formula, case, theory, remark, result
BuSH adsorbed on bare anatase TiO2(101), "undissociated, 0.86 molecules/nm²", r2SCAN+rVV10, not checked against measurements, "adsorption energy, negative when adsorption is favourable -1.18 eV"
"Mo(CO)6 at the mono-H-terminated Si(110) surface, one H per topmost Si", "undissociated, 0.80 molecules/nm²", r2SCAN+rVV10, not checked against measurements, "adsorption energy, negative when adsorption is favourable -0.33 eV"
"Zr(NMe2)4 adsorbed on hydroxylated monoclinic HfO2(-111), with 2.3 terminal OH, 2.3 bridging OH and 2.3 H2O per nm²", "coverage 0.76 per nm², intact", HSE06-D3//r2SCAN+rVV10, "not checked against measurements; at best metastable, as a reacted form is lower in r2SCAN+rVV10", "adsorption energy, negative when adsorption is favourable -1.81 eV"
N2H4 on Ru(0001) at an initial Cp coverage of 1.3 nm⁻², surface cell area 1.59 nm², RPBE//rev-vdW-DF2, the same calculation in rev-vdW-DF2 missed its lab check on clean surfaces, "surface binding energy of the adsorbate, Eb (negative if bound) -0.53 eV"
"N2H4 adsorbed on bare α-quartz SiO2(0001), closed by siloxane bridges", "coverage 0.70 per nm², intact", ωB97M-V//r2SCAN+rVV10, not checked against measurements, "adsorption energy, negative when adsorption is favourable -0.36 eV"
AlH2F on Mo(110), -, r2SCAN+rVV10//rev-vdW-DF2, "the same calculation in rev-vdW-DF2 missed its lab check; some starts fell apart, so it may be short-lived", "surface binding energy of the adsorbate, Eb (negative if bound) -3.38 eV; formation energy relative to Al(s), HF(g) and H2(g) -3.71 eV"
"S/Ge(100)-p(2×2) (bare surface, buckled dimers)", adsorbate density 0.78 nm^-2, HSE06-D3//r2SCAN+rVV10, the same calculation in r2SCAN+rVV10 missed its lab check, "adsorption energy, negative when adsorption is favourable -4.01 eV"
TMA on the clean Cu(110) surface, "undissociated, 0.93 molecules/nm²", r2SCAN+rVV10, "this method missed its lab check; counts from the monomer, though the vapour can be largely dimers", "adsorption energy, negative when adsorption is favourable -1.88 eV"